First-principles data

| Formula | Symmetry | Method | Shear modulus (Hill average) [GPa] | Young's modulus (Hill average) [GPa] | Elastic constant C11 [GPa] | Elastic constant C12 [GPa] | Elastic constant C44 [GPa] | Poisson's ratio (Hill average) |
|---|---|---|---|---|---|---|---|---|
| cubic ScHfW4 | F-43m | PET-OMAD-S (machine-learned potential) | 79.48 | 210.7 | 291.2 | 155.6 | 88.38 | 0.325 |